Relaxed structures from a DFT study of the reaction SiH3N(CH3)2* → N(CH3)2* + SiH3* on Si-terminated PtSi(011) (axes b < a < c) precovered with 3.8 PF3 per nm²

They can include metastable forms and reference structures, such as a clean host or a free molecule. Learned potentials proposed many of the starting structures, and made any amorphous part.

A slab (F18P6Pt48Si48), relaxed in rev-vdW-DF2 with the first 48 atoms held:
120
Lattice="13.2958 0 0 -5.9615 11.8844 0 0 0 25" pbc="T T F"
Si 6.135 1.099 6
Si 12.101 1.52 6
Si 1.321 4.07 6
Si 7.286 4.491 6
Si -3.494 7.041 6
Si 2.472 7.462 6
Si 4.988 10.012 6
Si -2.342 10.433 6
Pt 3.877 0.831 6.859
Pt 8.06 2.352 6.859
Pt -0.938 3.802 6.859
Pt 3.245 5.323 6.859
Pt 7.544 6.773 6.859
Pt -1.569 8.294 6.859
Pt 2.729 9.744 6.859
Pt 6.912 11.265 6.859
Pt 10.164 0.376 7.21
Pt 1.167 1.826 7.21
Pt 5.35 3.347 7.21
Pt 9.648 4.797 7.21
Pt 0.535 6.318 7.21
Pt 4.834 7.768 7.21
Pt -4.279 9.289 7.21
Pt 0.019 10.739 7.21
Si 7.906 0.108 8.069
Si 10.422 2.658 8.069
Si 3.091 3.079 8.069
Si 5.607 5.629 8.069
Si -1.723 6.051 8.069
Si 0.793 8.601 8.069
Si 6.758 9.022 8.069
Si -4.021 11.572 8.069
Si 4.608 0.151 9.099
Si 7.124 2.701 9.099
Si -0.206 3.122 9.099
Si 2.31 5.672 9.099
Si 8.275 6.093 9.099
Si -2.505 8.643 9.099
Si 3.461 9.065 9.099
Si 5.977 11.615 9.099
Pt 0.567 0.984 9.958
Pt 4.866 2.433 9.958
Pt 9.049 3.955 9.958
Pt 0.051 5.405 9.958
Pt 4.234 6.926 9.958
Pt 8.533 8.376 9.958
Pt -0.58 9.897 9.958
Pt 3.719 11.347 9.958
Pt 11.189 1.976 10.24
Pt 6.958 0.444 10.277
Pt 2.12 3.434 10.262
Pt 6.368 4.967 10.294
Pt -2.698 6.409 10.265
Pt 1.553 7.931 10.333
Pt 5.811 9.366 10.267
Pt -3.244 10.895 10.258
Si 8.916 1.679 11.041
Si 7.791 10.571 11.024
Si 2.82 1.316 11.144
Si -1.983 4.27 11.097
Si 4.109 4.631 11.111
Si -0.715 7.611 11.069
Si 6.546 7.227 11.262
Si 1.763 10.203 11.267
Si 3.168 7.187 12.238
Si -1.616 10.195 12.242
Si -0.433 1.236 12.263
Si 5.436 1.692 12.272
Si 7.976 4.266 12.282
Si 0.694 4.586 12.294
Si 9.136 7.587 12.314
Si 4.286 10.546 12.292
Pt 10.503 1 12.878
Pt -3.926 9.912 12.927
Pt 5.668 4.05 13.023
Pt 5.131 8.34 13.003
Pt 6.597 10.822 13.034
Pt 0.366 11.347 13.04
Pt 7.711 1.964 13.061
Pt 1.482 2.401 13.145
Pt 9.946 5.4 13.061
Pt 0.891 6.949 13.053
Pt 3.541 0.478 13.241
Pt -1.285 3.398 13.207
Pt 2.945 4.871 13.191
Pt -1.836 7.876 13.192
Pt 7.255 6.522 13.63
Pt 2.487 9.486 13.729
Si -1.058 5.715 13.952
Si 0.079 9.131 13.976
Si 1.216 0.031 14.153
Si 8.649 0.093 14.248
Si 3.801 2.757 14.202
Si 9.721 2.972 14.152
Si 4.795 6.153 14.154
Si 7.501 9.002 14.29
P 7.739 6.048 15.791
P 3.087 8.962 15.833
P -0.383 5.301 16.084
P -0.631 10.021 16.05
F -2.15 10.35 16.121
P 9.353 1.52 16.19
P -5.206 10.568 16.217
F 0.742 4.251 16.329
F 7.663 4.562 16.286
F 9.145 6.432 16.379
F 2.824 7.5 16.351
F 4.542 9.158 16.368
F -0.013 11.334 16.622
F 6.644 10.904 16.769
F 7.934 1.688 16.889
F 0.173 6.5 16.918
F 6.838 6.706 16.898
F 9.952 0.286 17.031
F -1.487 4.78 17.049
F 2.32 9.723 16.987
F -4.419 11.636 17.147
F 10.116 2.576 17.154
F 8.49 9.367 17.22
F -0.514 9.1 17.313
